Relaxed structures from a DFT study of Ir on Si's site at the perfect 60° dislocation in Si (Fd-3m)

They can include metastable forms and reference structures, such as a clean host or a free molecule. Learned potentials proposed many of the starting structures, and made any amorphous part.

The defect in the dipole's cell (IrSi575, net moment 0.8 μB), relaxed in r2SCAN:
576
Lattice="18.2425 -18.9558 -1.0481 21.6862 18.9558 0.6063 0 0 15.3992" pbc="T T T"
Si 23.822 -0.413 -0.157
Si 17.629 -2.761 -0.06
Si 25.957 0.424 -0.146
Si 19.812 -16.2 0.001
Si 15.446 -15.435 0.046
Si 22.1 -15.401 0.017
Si 20.046 -6.725 0.05
Si 15.478 -3.598 0.004
Si 22.106 -3.565 -0.029
Si 24.314 -2.747 -0.004
Si 15.623 -13.084 0.122
Si 22.269 -13.033 0.067
Si 17.831 -12.254 0.08
Si 24.545 -12.269 0.11
Si 17.884 -9.894 0.101
Si 24.593 -9.874 0.109
Si 20.096 -9.089 0.079
Si 13.497 -6.836 0.139
Si 26.843 -6.646 0.127
Si 15.64 -5.952 0.082
Si 22.258 -5.93 0.051
Si 11.298 -3.179 0.139
Si 13.533 -9.155 0.166
Si 26.849 -9.072 0.17
Si 29.095 -5.75 0.193
Si 29.095 -3.293 0.151
Si 11.333 -9.891 0.332
Si 10.893 -0.93 0.328
Si 31.536 -2.627 0.356
Si 9.127 -6.147 0.472
Si 38.789 -0.424 0.506
Si 32.235 -0.32 0.459
Si 34.501 0.397 0.521
Si 6.912 -6.792 0.594
Si 9.144 -3.861 0.583
Si 34.902 2.739 0.697
Si 4.991 -2.745 0.75
Si 30.768 3.815 0.879
Si 33.01 6.759 0.867
Si 5.433 -0.409 0.964
Si 7.709 0.312 1.035
Si 1.14 0.412 0.967
Si 30.796 6.104 0.984
Si 8.398 2.621 1.132
Si 28.598 9.856 1.123
Si 29.062 0.845 1.329
Si 10.844 3.291 1.343
Si 10.842 5.745 1.298
Si 26.471 6.744 1.268
Si 13.087 9.062 1.318
Si 26.414 9.08 1.269
Si 24.305 13.065 1.338
Si 28.625 3.099 1.365
Si 17.681 5.911 1.435
Si 24.307 5.923 1.39
Si 13.096 6.635 1.362
Si 19.894 6.707 1.43
Si 19.839 9.071 1.399
Si 15.344 9.862 1.375
Si 22.051 9.875 1.37
Si 22.098 12.235 1.391
Si 15.389 12.258 1.373
Si 17.664 13.021 1.411
Si 24.459 15.417 1.413
Si 15.629 2.726 1.498
Si 22.323 2.743 1.548
Si 17.839 3.545 1.518
Si 24.477 3.575 1.484
Si 17.829 15.391 1.459
Si 20.115 16.187 1.471
Si 13.978 -0.456 1.674
Si 20.536 -0.415 1.737
Si 16.118 0.388 1.666
Si 27.155 -0.317 1.825
Si 22.711 0.399 1.751
Si 18.74 -15.401 1.935
Si 18.756 -3.569 1.882
Si 14.378 -2.807 1.923
Si 20.942 -2.763 1.874
Si 16.499 -16.236 1.952
Si 18.921 -13.041 1.995
Si 21.161 -12.24 1.993
Si 21.215 -9.872 2.004
Si 16.792 -9.099 2.031
Si 23.454 -9.084 2.024
Si 16.736 -6.745 2.009
Si 23.416 -6.705 1.989
Si 18.921 -5.93 1.967
Si 25.651 -5.89 2.03
Si 12.364 -3.907 2.043
Si 25.538 -3.508 1.954
Si 27.778 -2.622 2.021
Si 14.57 -12.263 2.058
Si 14.608 -9.926 2.088
Si 27.974 -9.92 2.114
Si 30.229 -6.617 2.141
Si 12.434 -6.189 2.116
Si 32.52 -5.88 2.247
Si 10.234 -9.164 2.294
Si 32.64 -3.493 2.284
Si 34.987 -2.76 2.346
Si 31.212 0.686 2.318
Si 10.229 -6.864 2.359
Si 35.504 -0.429 2.438
Si 5.866 -5.966 2.539
Si 8.127 -2.952 2.542
Si 37.769 0.379 2.453
Si 5.94 -3.639 2.642
Si 31.748 2.933 2.749
Si 33.948 3.614 2.658
Si 10.847 -0.895 2.774
Si 34.051 5.942 2.764
Si 2.185 -0.396 2.893
Si 4.474 0.407 2.931
Si 8.568 -0.669 2.955
Si 4.946 2.745 2.991
Si 29.713 6.823 2.956
Si 29.696 9.126 3.024
Si 7.295 3.467 3.058
Si 7.418 5.858 3.092
Si 27.546 6.042 3.221
Si 9.708 6.6 3.199
Si 11.963 9.904 3.225
Si 25.321 9.908 3.189
Si 25.351 12.242 3.239
Si 12.153 2.626 3.324
Si 14.288 5.878 3.309
Si 16.524 6.691 3.347
Si 23.199 6.723 3.312
Si 16.483 9.071 3.31
Si 23.142 9.077 3.287
Si 18.723 9.858 3.323
Si 18.773 12.228 3.333
Si 21.014 13.028 3.325
Si 25.555 2.791 3.441
Si 14.402 3.495 3.388
Si 27.641 3.723 3.364
Si 21.013 5.913 3.361
Si 21.189 15.39 3.385
Si 23.432 16.221 3.364
Si 12.692 0.307 3.503
Si 18.998 2.748 3.467
Si 21.183 3.554 3.451
Si 17.222 -0.423 3.636
Si 19.385 0.4 3.633
Si 23.905 -0.395 3.708
Si 26.065 0.478 3.731
Si 22.107 -3.557 3.822
Si 17.636 -2.766 3.797
Si 24.322 -2.743 3.849
Si 19.807 -16.198 3.853
Si 15.46 -15.434 3.892
Si 22.093 -15.395 3.867
Si 22.266 -13.029 3.917
Si 17.835 -12.254 3.93
Si 20.098 -9.087 3.928
Si 20.048 -6.721 3.897
Si 15.64 -5.956 3.938
Si 22.261 -5.924 3.9
Si 15.488 -3.601 3.85
Si 11.223 -2.996 3.852
Si 15.625 -13.079 3.965
Si 24.541 -12.267 3.958
Si 17.886 -9.892 3.95
Si 24.59 -9.875 3.958
Si 13.541 -9.183 4.046
Si 26.847 -9.077 4.02
Si 13.511 -6.872 4.044
Si 26.838 -6.652 3.977
Si 29.091 -5.765 4.041
Si 29.08 -3.317 3.996
Si 11.335 -9.906 4.188
Si 31.511 -2.647 4.198
Si 32.092 -0.319 4.242
Si 9.138 -6.094 4.311
Si 34.421 0.402 4.337
Si 6.924 -6.755 4.436
Si 9.138 -3.796 4.408
Si 38.804 -0.43 4.366
Si 5.016 -2.746 4.613
Si 34.92 2.732 4.551
Si 30.8 3.781 4.75
Si 33.011 6.741 4.724
Si 1.13 0.415 4.815
Si 30.797 6.079 4.846
Si 5.533 -0.421 4.853
Si 7.878 0.291 4.972
Si 8.431 2.627 4.992
Si 28.6 9.893 4.969
Si 26.421 6.866 5.102
Si 26.393 9.173 5.11
Si 10.859 3.299 5.201
Si 10.848 5.749 5.152
Si 24.296 5.943 5.239
Si 13.1 6.637 5.214
Si 13.09 9.062 5.169
Si 19.84 9.071 5.249
Si 15.347 9.86 5.228
Si 22.053 9.876 5.22
Si 22.099 12.237 5.241
Si 15.393 12.252 5.227
Si 24.311 13.058 5.189
Si 15.619 2.727 5.348
Si 28.72 2.966 5.296
Si 24.446 3.588 5.346
Si 17.678 5.909 5.287
Si 19.892 6.705 5.283
Si 17.667 13.015 5.262
Si 17.835 15.382 5.312
Si 24.475 15.415 5.27
Si 20.117 16.184 5.321
Si 22.299 2.753 5.397
Si 17.837 3.541 5.374
Si 13.847 -0.499 5.499
Si 16.014 0.378 5.504
Si 20.546 -0.413 5.572
Si 22.707 0.409 5.574
Si 18.761 -3.57 5.736
Si 20.944 -2.761 5.726
Si 27.237 -0.324 5.709
Si 16.493 -16.234 5.81
Si 18.738 -15.404 5.791
Si 18.918 -13.043 5.848
Si 21.16 -12.242 5.846
Si 23.415 -6.705 5.84
Si 18.93 -5.929 5.818
Si 12.293 -3.735 5.807
Si 25.539 -3.509 5.807
Si 14.381 -2.808 5.762
Si 14.589 -12.275 5.914
Si 14.627 -9.949 5.949
Si 21.213 -9.873 5.856
Si 16.799 -9.096 5.883
Si 23.453 -9.085 5.875
Si 16.746 -6.74 5.86
Si 12.388 -6.06 5.933
Si 25.65 -5.891 5.882
Si 27.787 -2.641 5.874
Si 27.974 -9.917 5.965
Si 30.229 -6.614 5.993
Si 10.24 -9.141 6.134
Si 32.519 -5.874 6.095
Si 32.64 -3.484 6.132
Si 10.222 -6.839 6.199
Si 34.986 -2.759 6.191
Si 31.369 0.651 6.236
Si 35.467 -0.422 6.26
Si 37.75 0.382 6.289
Si 5.882 -5.951 6.395
Si 8.189 -2.946 6.416
Si 29.089 0.881 6.405
Si 5.984 -3.623 6.506
Si 33.996 3.623 6.52
Si 31.811 2.937 6.619
Si 34.069 5.95 6.62
Si 2.167 -0.398 6.726
Si 4.436 0.416 6.743
Si 4.944 2.748 6.832
Si 29.709 6.854 6.793
Si 8.771 -0.722 6.913
Si 7.295 3.48 6.898
Si 7.416 5.867 6.938
Si 29.701 9.153 6.862
Si 27.501 6.183 7.023
Si 9.707 6.605 7.048
Si 27.572 3.902 7.067
Si 23.143 9.087 7.14
Si 11.964 9.906 7.075
Si 25.321 9.928 7.063
Si 25.361 12.26 7.101
Si 12.155 2.596 7.183
Si 14.398 3.486 7.242
Si 14.286 5.871 7.162
Si 21.018 5.916 7.216
Si 16.522 6.687 7.199
Si 23.201 6.733 7.168
Si 16.483 9.067 7.161
Si 18.722 9.856 7.175
Si 18.772 12.224 7.186
Si 21.012 13.024 7.177
Si 21.183 15.385 7.235
Si 23.422 16.217 7.208
Si 19.008 2.75 7.324
Si 25.565 2.799 7.27
Si 21.195 3.556 7.317
Si 12.756 0.282 7.427
Si 17.225 -0.415 7.455
Si 23.826 -0.397 7.538
Si 19.403 0.402 7.47
Si 25.965 0.449 7.539
Si 17.63 -2.758 7.642
Si 19.813 -16.203 7.705
Si 22.101 -15.403 7.719
Si 15.48 -3.594 7.706
Si 22.109 -3.557 7.673
Si 24.318 -2.735 7.697
Si 15.46 -15.435 7.761
Si 15.627 -13.084 7.828
Si 22.269 -13.034 7.769
Si 17.835 -12.252 7.783
Si 24.545 -12.27 7.811
Si 17.886 -9.892 7.803
Si 24.592 -9.874 7.81
Si 20.098 -9.085 7.78
Si 13.501 -6.83 7.839
Si 20.049 -6.721 7.751
Si 26.843 -6.647 7.828
Si 15.643 -5.947 7.783
Si 22.261 -5.923 7.752
Si 11.301 -3.173 7.839
Si 13.54 -9.148 7.866
Si 26.849 -9.073 7.871
Si 29.096 -5.756 7.894
Si 29.095 -3.302 7.853
Si 11.34 -9.877 8.031
Si 10.894 -0.925 8.029
Si 31.536 -2.632 8.055
Si 9.13 -6.137 8.173
Si 38.791 -0.426 8.216
Si 32.214 -0.321 8.164
Si 34.491 0.395 8.22
Si 6.914 -6.775 8.292
Si 9.146 -3.853 8.283
Si 34.922 2.732 8.427
Si 4.992 -2.746 8.451
Si 30.794 3.846 8.565
Si 33.021 6.773 8.564
Si 5.434 -0.41 8.665
Si 7.709 0.311 8.735
Si 1.142 0.408 8.671
Si 30.807 6.133 8.682
Si 29.038 0.95 8.848
Si 8.398 2.621 8.831
Si 28.596 9.879 8.821
Si 28.624 3.205 8.971
Si 10.843 3.291 9.043
Si 10.842 5.745 8.998
Si 26.428 6.851 8.986
Si 13.089 9.061 9.019
Si 26.393 9.159 8.979
Si 24.306 13.063 9.044
Si 17.682 5.913 9.137
Si 24.301 5.941 9.091
Si 13.096 6.635 9.063
Si 19.895 6.708 9.135
Si 19.84 9.072 9.101
Si 15.346 9.861 9.077
Si 22.052 9.876 9.074
Si 22.098 12.236 9.092
Si 15.391 12.256 9.077
Si 17.666 13.019 9.113
Si 24.46 15.416 9.116
Si 15.629 2.728 9.201
Si 17.84 3.547 9.224
Si 24.5 3.594 9.208
Si 17.831 15.389 9.165
Si 20.117 16.186 9.173
Si 22.343 2.757 9.258
Si 13.979 -0.453 9.376
Si 20.556 -0.405 9.441
Si 16.118 0.391 9.37
Si 27.198 -0.272 9.487
Si 22.737 0.415 9.46
Si 18.744 -15.401 9.64
Si 18.762 -3.563 9.583
Si 14.38 -2.803 9.625
Si 20.948 -2.754 9.577
Si 16.504 -16.237 9.666
Si 18.923 -13.04 9.697
Si 21.163 -12.237 9.694
Si 21.218 -9.868 9.705
Si 16.791 -9.097 9.732
Si 23.457 -9.077 9.724
Si 16.738 -6.743 9.709
Si 23.423 -6.695 9.689
Si 18.923 -5.925 9.668
Si 25.658 -5.876 9.729
Si 12.367 -3.9 9.744
Si 25.552 -3.488 9.654
Si 27.791 -2.593 9.714
Si 14.565 -12.264 9.758
Si 14.606 -9.927 9.789
Si 27.974 -9.92 9.814
Si 30.228 -6.617 9.843
Si 12.44 -6.181 9.816
Si 32.518 -5.877 9.949
Si 10.242 -9.148 9.992
Si 32.635 -3.488 9.99
Si 34.982 -2.758 10.048
Si 31.153 0.735 9.974
Si 10.236 -6.852 10.06
Si 35.481 -0.424 10.148
Si 5.867 -5.964 10.244
Si 8.127 -2.95 10.244
Si 37.755 0.38 10.156
Si 5.941 -3.637 10.345
Si 33.914 3.615 10.364
Si 10.847 -0.895 10.474
Si 31.696 2.965 10.474
Si 34.045 5.941 10.462
Si 2.188 -0.399 10.596
Si 4.476 0.405 10.633
Si 29.719 6.868 10.645
Si 8.568 -0.668 10.656
Si 4.948 2.743 10.691
Si 29.705 9.16 10.717
Si 7.296 3.466 10.758
Si 7.418 5.857 10.793
Si 27.549 6.108 10.875
Si 9.708 6.6 10.899
Si 11.963 9.904 10.925
Si 25.318 9.922 10.922
Si 12.152 2.626 11.024
Si 27.776 3.824 11.022
Si 14.289 5.878 11.009
Si 16.525 6.691 11.049
Si 23.203 6.724 11.022
Si 16.484 9.071 11.012
Si 23.142 9.078 10.993
Si 18.724 9.858 11.026
Si 18.774 12.227 11.035
Si 25.349 12.251 10.956
Si 21.016 13.027 11.028
Si 25.677 2.858 11.147
Si 14.401 3.495 11.089
Si 21.017 5.914 11.066
Si 21.19 15.388 11.088
Si 23.434 16.218 11.068
Si 12.691 0.307 11.203
Si 19.008 2.748 11.17
Si 21.195 3.556 11.158
Si 17.228 -0.423 11.336
Si 19.394 0.4 11.334
Si 23.973 -0.359 11.407
Si 26.148 0.542 11.429
Si 22.125 -3.539 11.521
Si 17.636 -2.767 11.497
Si 24.343 -2.716 11.55
Si 19.812 -16.197 11.555
Si 15.44 -15.433 11.594
Si 22.097 -15.394 11.567
Si 22.268 -13.028 11.617
Si 17.832 -12.252 11.629
Si 17.887 -9.889 11.65
Si 20.1 -9.081 11.627
Si 20.056 -6.713 11.597
Si 15.635 -5.962 11.639
Si 22.27 -5.911 11.6
Si 15.488 -3.604 11.55
Si 11.222 -2.996 11.553
Si 15.62 -13.078 11.665
Si 24.542 -12.265 11.658
Si 24.592 -9.872 11.657
Si 13.526 -9.197 11.745
Si 26.848 -9.073 11.719
Si 13.506 -6.882 11.743
Si 26.84 -6.647 11.677
Si 29.089 -5.757 11.739
Si 29.082 -3.307 11.692
Si 11.317 -9.931 11.884
Si 31.497 -2.628 11.894
Si 32.012 -0.282 11.932
Si 9.138 -6.095 12.012
Si 34.368 0.416 12.033
Si 6.924 -6.758 12.139
Si 9.137 -3.797 12.109
Si 38.799 -0.43 12.064
Si 5.017 -2.748 12.317
Si 34.892 2.741 12.255
Si 30.538 3.735 12.429
Si 32.977 6.709 12.416
Si 1.128 0.416 12.513
Si 30.756 6.038 12.525
Si 5.535 -0.422 12.555
Si 7.879 0.29 12.673
Si 8.432 2.627 12.692
Si 28.603 9.891 12.672
Si 26.454 6.825 12.819
Si 26.407 9.141 12.824
Ir 28.585 2.685 12.89
Si 10.858 3.299 12.901
Si 10.848 5.749 12.852
Si 24.314 5.935 12.942
Si 13.099 6.638 12.914
Si 13.089 9.063 12.869
Si 15.345 9.861 12.928
Si 22.053 9.874 12.924
Si 22.1 12.235 12.944
Si 15.392 12.254 12.927
Si 24.312 13.058 12.904
Si 15.618 2.725 13.047
Si 24.495 3.583 13.043
Si 17.679 5.907 12.987
Si 19.894 6.704 12.986
Si 19.84 9.069 12.952
Si 17.666 13.016 12.962
Si 17.832 15.383 13.012
Si 24.476 15.414 12.978
Si 20.115 16.184 13.02
Si 22.339 2.756 13.091
Si 17.837 3.539 13.071
Si 13.846 -0.502 13.197
Si 16.014 0.376 13.202
Si 20.566 -0.41 13.267
Si 22.733 0.412 13.267
Si 18.765 -3.569 13.434
Si 20.95 -2.759 13.424
Si 27.283 -0.275 13.439
Si 16.489 -16.233 13.502
Si 18.735 -15.402 13.487
Si 18.918 -13.042 13.546
Si 21.16 -12.24 13.544
Si 23.42 -6.7 13.539
Si 18.931 -5.928 13.517
Si 12.291 -3.741 13.507
Si 25.555 -3.494 13.506
Si 14.378 -2.812 13.461
Si 14.58 -12.274 13.611
Si 14.623 -9.95 13.646
Si 21.215 -9.871 13.554
Si 16.796 -9.096 13.581
Si 23.455 -9.082 13.573
Si 16.747 -6.741 13.559
Si 12.384 -6.068 13.632
Si 25.655 -5.881 13.581
Si 27.8 -2.613 13.569
Si 27.974 -9.915 13.663
Si 30.227 -6.609 13.691
Si 10.233 -9.157 13.832
Si 32.516 -5.866 13.792
Si 32.633 -3.473 13.826
Si 10.219 -6.852 13.897
Si 34.981 -2.752 13.887
Si 35.449 -0.414 13.945
Si 37.739 0.384 13.981
Si 31.343 0.676 13.963
Si 5.884 -5.958 14.1
Si 8.188 -2.949 14.117
Si 5.984 -3.628 14.209
Si 33.929 3.636 14.204
Si 29.087 0.897 14.343
Si 31.713 2.971 14.272
Si 34.058 5.952 14.315
Si 2.167 -0.395 14.424
Si 4.436 0.417 14.442
Si 4.947 2.749 14.532
Si 29.706 6.828 14.485
Si 8.77 -0.725 14.614
Si 7.296 3.481 14.598
Si 7.417 5.868 14.637
Si 29.696 9.129 14.563
Si 27.705 3.691 14.722
Si 27.551 6.013 14.697
Si 9.708 6.607 14.747
Si 23.148 9.079 14.841
Si 11.963 9.91 14.774
Si 25.335 9.901 14.772
Si 25.367 12.24 14.808
Si 12.154 2.594 14.882
Si 14.397 3.484 14.94
Si 14.285 5.87 14.861
Si 21.024 5.912 14.915
Si 16.52 6.686 14.898
Si 23.21 6.725 14.866
Si 16.481 9.067 14.86
Si 18.72 9.856 14.874
Si 18.771 12.224 14.885
Si 21.01 13.024 14.876
Si 21.182 15.385 14.934
Si 23.419 16.222 14.908
Si 19.011 2.747 15.016
Si 25.599 2.773 14.978
Si 21.2 3.551 15.002
Si 17.225 -0.418 15.149
Si 12.755 0.279 15.125
Si 19.404 0.399 15.16
